First-principles data

According to r2SCAN with HSE06 band edges, Li on Sr's site in SrAl4O7 (C2/c) (remark: further charges may be stable) has a zero phonon line (electron capture at charge 0) of 3.87 eV, a relaxation energy (electron capture at charge 0) of 1.46 eV, a mean phonon energy (electron capture at charge 0) of 72 meV, a lower bound on the Huang Rhys factor (electron capture at charge 0) of 20.3, a classical barrier to nonradiative capture (electron capture at charge 0) of 1.00 eV and an emission peak if radiative (electron capture at charge 0) of 2.42 eV.

At the r2SCAN with HSE06 band edges level, Si on V's site in HfV2O7 (Pa-3) (remark: further charges may be stable) shows a zero phonon line (electron capture at charge 0) of 2.75 eV, a relaxation energy (electron capture at charge 0) of 1.17 eV, a mean phonon energy (electron capture at charge 0) of 65 meV, a lower bound on the Huang Rhys factor (electron capture at charge 0) of 18.1, a classical barrier to nonradiative capture (electron capture at charge 0) of 0.53 eV and an emission peak if radiative (electron capture at charge 0) of 1.58 eV.